DFT results

Formula & Space group & System & lab value & Theory & Remark & Result \\
\hline
diiridium phosphide & Fm-3m, no. 225 & (1 1 1) surface, 16.1 Å film & - & DFT (r2SCAN) & doubtful: it includes the strain energy of another functional's geometry & surface energy 2.04 J m-2 \\
Ge2PbC3 & P3m1, no. 156 & - & - & DFT (r2SCAN) & - & average DOS within approximately ±0.4 eV of the Fermi level 0.150 states/eV per atom \\
Zn2CdO3 & P3m1, no. 156 & Fe atom occupying a Zn lattice site (FeZn) (site 3 of 4), 1 in 12 & - & DFT-PBE & doubtful: the moment doesn't fit the electron count, so bands are partly filled on this k-mesh & total spin moment ms of the cell 4.875 μ_B; highest spin moment of any atom 3.826 μ_B \\
AuScGe & F-43m, no. 216 & - & - & DFT (r2SCAN) & - & electron band mass 0.64 m_0 \\
Ag3CuO2 & Ibam, no. 72 & - & - & DFT-PBE & - & cell volume per atom 15.1 A^3/atom \\
cobalt metal & Fm-3m, no. 225 & (1 1 0) surface, 9.8 Å film & Co (Fm-3m): mean surface energy 2.282 J/m² (high temperature, near melting point) & MEAM (force field) & - & surface energy 2.25 J m-2 \\
Mo2SSe3 & Pmn21, no. 31 & two-dimensional (2D) nanosheet, 2 layers & - & r2SCAN+D3(BJ) & - & nearest-neighbor distance averaged over all atoms 2.464 angstrom; thickness t measured between outermost atomic centres 9.843 angstrom; average layer-to-layer distance 6.475 angstrom \\
SnHfZn2O6 & R3, no. 146 & - & - & SevenNet-0 (machine-learned potential) & - & cell volume per atom 11.8 A^3/atom \\
magnesium orthostannate & Pbam, no. 55 & (1 0 0) surface, 5.2 Å film & - & hybrid DFT (HSE06) & - & calculated Eg 3.49 eV \\
Pb4SnS5 & I4/mmm & - & - & HSEsol & - & calculated direct band gap 0.413 eV \\
NbAu3SeS3 & R3m, no. 160 & - & - & DFT-PBE & - & cell volume per atom 27.0 A^3/atom \\
cubic BaSnO3 & Pm-3m & - & bulk modulus 145.87 GPa (ceramic, 298 K, 95% dense, derived from measured E and G) & PBE+D3(BJ) & doubtful: the smearing may have much effect on the result & incompressibility 120 GPa \\
byströmite (magnesium antimonate) & - & (1 0 0) surface, 4.7 Å film & - & DFT-PBEsol & - & E_vac − E_CBM 6.23 eV \\
NiZrSi2 & Pmn21, no. 31 & - & - & PET-OMat-S (machine-learned potential) & - & enthalpy of formation -0.63 eV/atom \\
ZrHfS2Se2 & P3m1, no. 156 & As atom occupying a S lattice site (AsS) (next to 3 Hf), under +2.4% of biaxial strain in the (0001) plane, 1 in 8 & - & r2SCAN+D3(BJ)-ATM & - & calculated highest occupied to lowest unoccupied eigenvalue gap 0.000 eV \\
ZnMgO2 & C2/m, no. 12 & (1 0 0) surface, 12.9 Å film & - & rigid-ion Morse (force field) & - & surface energy 1.06 J m-2 \\
Sn5S3Se7 & Cm, no. 8 & two-dimensional (2D) nanosheet, 2 layers & - & PBE+D3(BJ) & - & directionally averaged hole effective mass (harmonic mean) 0.327 m_0 \\
In4SrBaAs4 & P-3m1, no. 164 & neutral Li in an interstitial position (Li_i), 30-atom cell & - & DFT-PBE & - & maximum host-atom displacement 0.257 angstrom \\
θ-CuAl2 & I4/mcm, no. 140 & Pd atom occupying a Cu lattice site (PdCu), 1 in 8 & - & SCAN & doubtful: it includes the strain energy of another functional's geometry & energy of substitution -1.30 eV \\
tritantalum pentanitride & Cmcm, no. 63 & (0 0 1) surface, 15.5 Å film & - & PBE0@PBE & - & calculated direct band gap 3.212 eV \\
magnesium metasilicate & C2/m, no. 12 & Sb atom occupying a Mg lattice site (SbMg), 16.7% Sb & - & DFT-PBEsol & - & total spin moment ms of the cell 0.999 μ_B; highest spin moment of any atom 0.249 μ_B \\
Al2InP2As & P3m1, no. 156 & neutral O in an interstitial position (O_i), 24-atom cell, from the pure elements & - & DFT-PBEsol & doubtful & defect formation enthalpy ΔHf -2.26 eV \\
TiMo & C2/m & - & - & DFT (LDA) & - & minimum atomic pair distance r_min 2.622 angstrom \\
titanium(II) selenide & Pnma, no. 62 & (0 0 1) surface, 12.5 Å film & - & PW91 & doubtful: it includes the strain energy of another functional's geometry & surface energy 1.07 J m-2 \\